{"compound": "ruthenium", "space_group": "P6_3/mmc", "system": "atomic iodine adsorbed on the (0001) surface, unreconstructed, with the A step (close-packed, with a square microfacet), on the vicinal (01-19) surface with terraces 10.5 Å wide on average, between A and B steps in turn, one I per 8.1 Å of step, with I at the step, bonded to 2 Ru of the step's edge", "method": "PBEsol", "remark": "not checked against measurements; on a coarse k-mesh; may be a saddle", "E − E(most stable step site) [eV]": 0.21}
{"compound": "Co", "space_group": "Fm-3m", "system": "adsorbed atomic H on the (111) surface, unreconstructed, with the B step (close-packed, with a triangular microfacet), on the vicinal (332) surface with terraces 11.3 Å wide, one H per 7.3 Å of step, with H at the step, bonded to 2 Co of the step's edge and 1 Co of the step's foot", "method": "PBEsol", "remark": "not checked against measurements; on a coarse k-mesh; may be a saddle", "E − E(most stable step site) [eV]": 0.18}